Computed values

1. monoclinic HfO2 (P21/c), interstitial Ag, net spin 0 μB at charge +1 and 1 μB at charge 0: HISS (remark: one charge is never the lowest (negative U)) mass-weighted displacement ΔQ between charge states +1 and 0 2.72 amu^½ Å, largest shift in atomic position between the relaxed +1 and 0 charge states 0.15 Å